DFT results

| formula | space group | system | functional | remark | result |
|---|---|---|---|---|---|
| SrMgFe(PO4)2 | P-1 | - | r2SCAN+U and HSE06 | - | static dielectric constant 9.6 |
| BSe | P-3m1 | - | r2SCAN+rVV10 and r2SCAN | - | hole Fröhlich parameter α$_{h}$ 0.099; E$_{b}$ (hole polaron) 6.9 meV; polaron effective mass m$_{p}$* (holes) 0.60 mₑ; average LO phonon energy 70 meV |
| BIBO (BiB$_{3}$O$_{6}$) | - | holes | r2SCAN + spin-orbit coupling | - | max. power factor/τ (T = 300 K) 8.7 ×10¹⁰ W/(m K² s); max. power factor/τ (T = 600 K) 18 ×10¹⁰ W/(m K² s); max. power factor/τ (T = 900 K) 27 ×10¹⁰ W/(m K² s) |
| In$_{7}$GaP$_{8}$ | F$\bar{4}$3m, No. 216 | conduction-band electrons | r2SCAN + spin-orbit coupling | - | thermopower at 300 K for a doping level of 1e+18 cm⁻³ -198 μV/K; thermopower at 300 K for a doping level of 1e+19 cm⁻³ -66 μV/K |
| Bi$_{2}$WO$_{6}$ | P4$_{2}$/mnm, No. 136 | - | r2SCAN + spin-orbit coupling | - | 900 K intrinsic carrier concentration 1.6e+16 cm⁻³ |
| Sr$_{2}$CuInO$_{3}$S | P4/nmm, No. 129 | - | r2SCAN | - | per cent change in a-axis length for a unit-cell volume change of 1 per cent 0.25; % change in c per 1% change in cell volume 0.51 |
| NaCuO | I4/mmm, No. 139 | - | r2SCAN | - | maximum phonon frequency 657 cm-1; maximum longitudinal phonon frequency at the Gamma point 645 cm-1; arithmetic mean of the phonon frequencies 270 cm-1; Debye temperature θ$_{D}$ from the average phonon frequency 517 K; widest gap in the phonon density of states 148 cm-1; ZPVE 50.1 meV per atom |
| skutterudite IrP$_{3}$ | - | - | HSE06 + spin-orbit coupling | - | 600 K intrinsic carrier concentration 2.5e+16 cm⁻³; 900 K intrinsic carrier concentration 5.9e+17 cm⁻³ |
| Y$_{2}$NiCu | Amm2, No. 38 | - | r2SCAN | - | ħω_max 23 meV |
| MgVSi$_{2}$O$_{6}$ | C2/c, No. 15 | - | r2SCAN+U | - | maximum phonon frequency 1154 cm-1; maximum longitudinal phonon frequency at the Gamma point 1139 cm-1; arithmetic mean of the phonon frequencies 488 cm-1; Debye temperature θ$_{D}$ from the average phonon frequency 935 K; widest gap in the phonon density of states 136 cm-1; ZPVE 90.7 meV per atom |
| Al$_{2}$BiP | I$\bar{4}$2d, No. 122 | at 300 K | r2SCAN+rVV10 | - | lattice thermal conductivity κ$_{L}$ 23 W/m-K; k$_{L}$ (no isotope scattering) 23 W/m-K; lattice thermal conductivity at a grain size of 100 nm 5.2 W/m-K; lattice thermal diffusivity 16 mm²/s; heat capacity at constant volume (C$_{v}$) 1.44 MJ/(m³ K); heat-capacity-weighted anharmonic phonon linewidth as a percentage of frequency 0.55 |
| CsKCa$_{2}$Sb$_{2}$ | P4mm, No. 99 | - | r2SCAN+rVV10 | - | vibrational contribution to the free energy at 50 K 18 meV per atom; vibrational contribution to the free energy at 100 K 10 meV per atom; vibrational contribution to the free energy at 200 K -21 meV per atom; vibrational contribution to the free energy at 298 K -64 meV per atom; vibrational contribution to the free energy at 600 K -238 meV per atom; vibrational contribution to the free energy at 1000 K -529 meV per atom |
| AgInS2 | Pna21 | - | r2SCAN + spin-orbit coupling | The undoped crystal's own electrons and holes change the coefficient by 10 μV/K or more up to 10¹⁸ per cm³ at 900 K, and the second set's often at heavier doping and lower temperature too. Those values hang on the gap, and on giving electrons and holes the same relaxation time. r2SCAN usually makes a gap too narrow. HSE06 gives these bands a gap of 1.61 eV | intrinsic Seebeck coefficient at 600 K -661 μV/K; intrinsic Seebeck coefficient at 900 K -451 μV/K |
| LiLa2SbO6 | P21/c | - | r2SCAN | - | vibrational contribution to the free energy at 50 K 60 meV per atom; vibrational contribution to the free energy at 100 K 58 meV per atom; vibrational contribution to the free energy at 200 K 47 meV per atom; vibrational contribution to the free energy at 298 K 29 meV per atom; vibrational contribution to the free energy at 600 K -65 meV per atom; vibrational contribution to the free energy at 1000 K -245 meV per atom |
| V$_{2}$WMo$_{2}$ | R$\bar{3}$m, No. 166 | - | r2SCAN | - | critical temperature for superconductivity with Coulomb parameter μ* = 0.10 0.00 K; critical temperature for superconductivity with Coulomb parameter μ* = 0.16 0.00 K |
| MnP-type ZrTe | Pnma, No. 62 | - | r2SCAN | - | ħω_p,a 2.1 eV; plasma frequency along the b axis 2.2 eV; c-axis plasma frequency 1.6 eV |